## unmodified HfO2(-111) in the monoclinic phase, ordered monolayer of the phosphonic acid C18H39O3P (R-PO(OH)2 → RPO3H* + H*, R = octadecyl, H* on a surface anion), coverage 2.29 molecules nm⁻², 1 per surface cell
r2SCAN+rVV10 on rev-vdW-DF2 geometries results
remark: this kind of calculation missed its lab check; such changes were mostly too negative; protons moved, so the layer isn't quite the equation's product
vacuum level shift ΔE_vac on coating, excluding band bending: -1.24 eV

## bare Cu(111) surface, ordered monolayer of the phosphonic acid C4H11O3P (R-PO(OH)2 → RPO3H* + ½ H2, R = butyl), coverage 3.64 molecules nm⁻², 1 per surface cell
rev-vdW-DF2 results
remark: this kind of calculation missed its lab check; such changes were mostly too negative
ΔΦ: -1.02 eV

## pristine (111) face of Cu2O, ordered monolayer of the carboxylic acid C19H38O2 (R-COOH → RCOO* + H*, R = octadecyl, H* on a surface anion), coverage 3.23 molecules nm⁻², 1 per surface cell
rev-vdW-DF2 results
remark: this kind of calculation missed its lab check; such changes were mostly too negative; a non-stoichiometric surface may be more stable; protons moved, so the layer isn't quite the equation's product; includes a rearrangement of the surface
vacuum level shift ΔE_vac on coating, excluding band bending: -1.38 eV

## α-Al2O3 (surface orientation (0001), no adsorbates), ordered monolayer of the alcohol C10H5F17O (R-OH → RO* + H*, R = 1H,1H,2H,2H-perfluorodecyl, H* on a surface anion), coverage 3.41 molecules nm⁻², 2 per surface cell
r2SCAN+rVV10 on rev-vdW-DF2 geometries results
remark: this kind of calculation missed its lab check; such changes were mostly too negative
vacuum level shift ΔE_vac on coating, excluding band bending: 1.11 eV

## clean (101) facet of anatase-phase TiO2, ordered monolayer of the sulfonic acid C4H10O3S (R-SO3H → RSO3* + H*, R = butyl, H* on a surface anion), coverage 5.17 molecules nm⁻², 2 per surface cell
optB88-vdW on rev-vdW-DF2 geometries results
remark: this kind of calculation missed its lab check; such changes were mostly too negative
vacuum level shift ΔE_vac on coating, excluding band bending: -0.91 eV

## bare Mo(110) surface, ordered monolayer of the alkyne C10H18 (R-C≡CH → RCC* + ½ H2, R = octyl), coverage 4.77 molecules nm⁻², 1 per surface cell
r2SCAN+rVV10 on rev-vdW-DF2 geometries results
remark: this kind of calculation missed its lab check; such changes were mostly too negative
ΔΦ: -0.94 eV

## bare W(110) surface, ordered monolayer of the phosphonic acid C2H7O3P (R-PO(OH)2 → RPO3H* + ½ H2, R = ethyl), coverage 3.54 molecules nm⁻², 1 per surface cell
r2SCAN+rVV10 on rev-vdW-DF2 geometries results
remark: this kind of calculation missed its lab check; such changes were mostly too negative
ΔΦ: -2.23 eV

## bare Ru(0001) surface, ordered monolayer of the phosphonic acid C11H26NO3P (R-PO(OH)2 → RPO3H* + ½ H2, R = 11-aminoundecyl), coverage 3.97 molecules nm⁻², 1 per surface cell
r2SCAN+rVV10 on rev-vdW-DF2 geometries results
remark: this kind of calculation missed its lab check; such changes were mostly too negative
ΔΦ: -3.48 eV

## pristine (100) face of TiN, ordered monolayer of the phosphonic acid C11H25O3P (R-PO(OH)2 → RPO3H* + ½ H2, R = undecyl), coverage 3.2 molecules nm⁻², 2 per surface cell
optB88-vdW on rev-vdW-DF2 geometries results
remark: this kind of calculation missed its lab check; such changes were mostly too negative; noisy by about 0.05 eV
ΔΦ: 0.36 eV